Calculated properties

With r²SCAN+SOC, we obtain for a Ti3Ru(110) slab (space group P4/mmm) (4.3 Å thick film) a surface energy per unit area of 2.0 J/m^2.
Calculations on ordered GaSe0.75S0.25 (space group C2/m) with MACE-MPA-0+D3(BJ) (machine-learned potential) yield an incompressibility of 39 GPa.
With DFT (PBEsol), we obtain for a slab cut parallel to the (001) plane of Cu2Al (~8 Å thick ({0001} of the parent hexagonal lattice), outermost Al replaced by Ti) an average distance from each atom to its closest neighbor of 2.507 Å, a geometric thickness (center to center of the outermost atoms) of 6.640 Å and a minimum distance d_min from a substitution site to any atom in the rest of the slab of 2.564 Å.
Calculations on Se substituting for Te in Sn3Te2S2 (space group P-1) (1 in 10) with DFT (PBEsol) yield a D(E) averaged from about 0.4 eV below to about 0.4 eV above E_F of 0.362 states/eV per atom.
With HSE06+D3, we obtain for a sheet of SbS2 (space group C2/m) (2 layers) an average distance from each atom to its closest neighbor of 2.307 Å, a geometric thickness (center to center of the outermost atoms) of 8.031 Å and a mean interlayer spacing ⟨d⟩ of 5.165 Å.
With r²SCAN+rVV10, we obtain for a neutral Se vacancy in Ac2MnO2Se2 (space group P-1) (28-atom cell) a total spin moment m_s of the cell of 0.000 Bohr magnetons and a highest spin magnetic moment among all atomic sites of 4.172 Bohr magnetons.
Calculations on a neutral vacancy on the Cd sublattice (V_Cd) (site 4 of 4) in Cd4SnS4Se (space group Cm) (30-atom supercell, referenced to the pure elements) with hybrid DFT (HSE06) (remark: doubtful: it includes the strain energy of another functional's geometry) yield an E_f of 1.2 eV.
With HSE03, we obtain for a VMo4(001) slab (space group C2/m) (5.3 Å thick film) a D(E) averaged from about 0.2 eV below to about 0.2 eV above E_F of 0.726 states/eV per atom.